a CdSb(001) slab (Pbca) (d_slab = 8.5 Å) was studied in revPBE, where its electron affinity equals 3.63 eV.